DFT results

1. orthorhombic BaAu2P4(001) deposited on hexagonal cadmium selenide (10-10): r2SCAN+rVV10 d_min (film–substrate) 2.31 Å
2. tantalum nitride (10-11) (P-6m2) deposited on cubic lanthanum oxide (110): r2SCAN+rVV10 d_min (film–substrate) 2.00 Å, potential step due to the interface dipole 3.81 eV
3. P63/mmc Sr(10-11) on P-4m2 Si3Ge(210) [diamond structure (310)]: r2SCAN+rVV10 d_min (film–substrate) 2.92 Å, potential step due to the interface dipole -2.24 eV
4. tetragonal titanium diantimonide (110) deposited on tetragonal barium titanate (100): r2SCAN+rVV10 d_min (film–substrate) 1.93 Å, potential step due to the interface dipole 0.35 eV
5. trigonal Ti6O(0001) deposited on cubic cadmium selenide (111)A: r2SCAN+rVV10 d_min (film–substrate) 2.42 Å, potential step due to the interface dipole 1.15 eV
6. Fm-3m CoSi2(110) on P42/mnm MgF2(110): r2SCAN+rVV10 d_min (film–substrate) 2.17 Å, potential step due to the interface dipole 0.21 eV
7. orthorhombic magnesium dititanate (110) deposited on sillenite Bi12GeO20(100): r2SCAN+rVV10 d_min (film–substrate) 1.90 Å
8. Pnma SrNbO3(100) on Pnma GdScO3(001): r2SCAN+rVV10 d_min (film–substrate) 2.07 Å, potential step due to the interface dipole 0.22 eV
9. Im-3m Mo(100) on P41212 SiO2(001): r2SCAN+rVV10 d_min (film–substrate) 2.05 Å
10. P63/mmc CuScO2(11-20) on Fd-3m MgAl2O4(100): r2SCAN+rVV10 d_min (film–substrate) 1.78 Å
11. hexagonal Ti2AlC(0001) deposited on tetragonal silver tetrafluoroaurate (110): r2SCAN+rVV10 d_min (film–substrate) 2.03 Å, potential step due to the interface dipole -1.07 eV
12. L12 ThRh3(110) deposited on orthorhombic palladium disulfide (001): r2SCAN+rVV10 d_min (film–substrate) 2.29 Å, potential step due to the interface dipole -0.52 eV